The initial uptake of SnCl4 with no inhibitor on H-passivated Si(100)-2×1 surface (one H per dimer atom) relative to amorphous SiO2 with 4.1 OH groups per nm² (precursor pressure of 10 Pa) was studied in transition-state theory on r²SCAN+rVV10 (no better than guessing on published processes) (remark: this method missed its lab check on sticking probabilities; first steps on ideal surfaces, not a film's selectivity; one patch of a glass that a learned potential made; the slab has a lower form; this approach missed its lab check on selectivity; uptake on H-terminated Si is rough; uptake on SiO2 may be too low), where its log₁₀[r_uptake(H-terminated Si)/r_uptake(SiO2)] at 250 °C equals -7.2, its log₁₀[r_uptake(H-terminated Si)/r_uptake(SiO2)] at 400 °C equals -5.3 and its log₁₀[r_uptake(H-terminated Si)/r_uptake(SiO2)] at 550 °C equals -4.1.